Computed values

formula & symmetry & system & functional & remark & formation energy E_f [eV] \\
\hline
intermetallic Fe3GaSn2 & No. 191 & neutral Ga-on-Sn antisite (Ga_Sn), relative to the pure elements, supercell of 36 atoms & r²SCAN & - & -0.41 \\
Sr2MgAu4Ge3 & P-4m2 & neutral Au vacancy (site 3 of 3), 30-atom cell, from the pure elements & GGA-PBEsol & - & 1.48 \\
cadmium zinc telluride Cd3ZnTe4 & No. 6 & neutral Cd vacancy (V_Cd) (site 3 of 3), relative to the pure elements, supercell of 32 atoms & SevenNet-l3i5 (machine-learned potential) & - & 1.43 \\
Sc2PbZrO6 & R3 & neutral Pb interstitial, 30-atom cell, from the pure elements & r²SCAN+rVV10 & - & 6.08 \\
hafnium zirconium niobium sulfide HfZrNbS6 & - & neutral Hf vacancy (V_Hf) in a sheet, relative to the pure elements, supercell of 36 atoms & GGA-PBEsol & - & 5.42 \\
CaPt2B2C & No. 139 & neutral C-on-B antisite (C_B), relative to the pure elements, supercell of 30 atoms & LDA & doubtful: it includes the strain energy of another functional's geometry & 2.10 \\
barium scandium hafnium oxide Ba2ScHfO6 & No. 225 & neutral interstitial Sc (Sc_i), relative to the pure elements, supercell of 30 atoms & GGA-PBEsol & - & -5.81 \\
RbMnSe2 & I-4m2 & neutral Rb vacancy, 36-atom cell, from the pure elements & LDA & doubtful: it includes the strain energy of another functional's geometry & 2.63 \\
barium strontium zinc arsenide BaSrZnAs2 & No. 36 & neutral Sr-on-Ba antisite (Sr_Ba), relative to the pure elements, supercell of 30 atoms & GGA-PBEsol & - & 0.12 \\
Sb2SeTe2 & No. 11 & neutral Se vacancy (V_Se), relative to the pure elements, supercell of 40 atoms & r²SCAN+D4+SOC & doubtful: it includes the strain energy of another functional's geometry & 1.46 \\
Ta2NbRu & Fm-3m & neutral Ru vacancy, 32-atom cell, from the pure elements & r²SCAN & - & 5.09 \\
Ga5AlSb6 & Pmm2 & neutral Sb vacancy (site 1 of 4), 24-atom cell, from the pure elements & GGA-PBEsol & doubtful & 2.78 \\
cobalt gallium germanide Co3GaGe2 & No. 191 & neutral O at an interstitial site (O_i), relative to the pure elements, supercell of 36 atoms & GGA-PBEsol & doubtful & -0.21 \\
strontium tungsten oxide SrW4O12 & No. 229 & neutral H at an interstitial site (H_i), relative to the pure elements, supercell of 34 atoms & PET-MAD-S 1.6 (machine-learned potential) & doubtful: the cell's symmetry or starting geometry may have kept it from a lower structure & 3.18 \\
niobium tungsten molybdenum selenide Nb2WMoSe8 & No. 156 & neutral Se vacancy (V_Se) (site 7 of 8), relative to the pure elements, supercell of 36 atoms & rev-vdW-DF2 & doubtful: it includes the strain energy of another functional's geometry & 2.61 \\
intermetallic Sr2Au3Bi & No. 69 & neutral interstitial Au (Au_i), relative to the pure elements, supercell of 36 atoms & r²SCAN & - & 0.82 \\
cubic strontium titanate & No. 221 & neutral O vacancy (V_O), relative to the pure elements, supercell of 40 atoms & HSE06 & doubtful: it includes the strain energy of another functional's geometry & 6.21 \\
InAl3P2As2 & No. 156 & neutral As vacancy (V_As) (next to 4 Al), relative to the pure elements, supercell of 32 atoms & GGA-PBEsol & - & 3.79 \\
Ga2Al2P3Sb & No. 5 & neutral P-on-Al antisite (P_Al), relative to the pure elements, supercell of 32 atoms & vdW-DF2 & - & 2.86 \\
intermetallic Ru4IrNiAl6 & No. 99 & neutral Ru vacancy (V_Ru) (site 3 of 4), relative to the pure elements, supercell of 48 atoms & HSE06 & doubtful: it includes the strain energy of another functional's geometry & 1.73 \\
Cu2GeTe3 (copper germanium telluride) & No. 1 & neutral Ge vacancy (V_Ge) (site 1 of 4), relative to the pure elements, supercell of 24 atoms & GGA-PBEsol & - & 0.77 \\
intermetallic MgHfPt14 & No. 123 & neutral Pt vacancy (V_Pt) (site 1 of 5), relative to the pure elements, supercell of 32 atoms & r²SCAN & - & 0.73 \\
iron aluminum oxide FeAlO4 & No. 109 & neutral Fe-on-Al antisite (Fe_Al), relative to the pure elements, supercell of 36 atoms & GGA-PBEsol & not the ground state & 3.49 \\
Sr2SbSnAs & No. 2 & neutral Sr-on-Sb antisite (Sr_Sb), relative to the pure elements, supercell of 30 atoms & optB88-vdW & doubtful: it includes the strain energy of another functional's geometry & 0.94 \\